Calculated properties

Compound	Space group	experimental value	Method	Electronic part of the relative permittivity at the r²SCAN level
monoclinic NaN₃	-	NaN3 (R-3m): electronic permittivity 2.2	r²SCAN	2.33
RaAgSeF	Cmme	-	r²SCAN	4.63
PbSO4	Cmcm	-	r²SCAN	3.26
lithium lutetium yttrium oxide (Li₂LuYO₄)	I-4m2	-	r²SCAN	3.58
cesium copper fluoride (CsCuF₄)	I4/mcm	-	r²SCAN	2.31
KLiF2	Pna21	-	r²SCAN	1.93
sodium beryllium phosphide (NaBeP)	P-6m2	-	r²SCAN	6.27
Cs2LiCoCl6	P-3m1	-	r²SCAN	3.18